crystal & space group & case & theory & calculated bandgap [eV] & experiment \\
\hline
full-Heusler AlCo$_{2}$Cr & - & (001) plane strained biaxially by -1% & optB88-vdW & 0.00 & unstrained AlCo2Cr (L2_1, Fm-3m): band gap 0 eV (metallic, no gap) \\
cubic W$_{2}$MoTa & #225 & in the unit cell of TaNbW$_{2}$ & LAK & 0.00 & - \\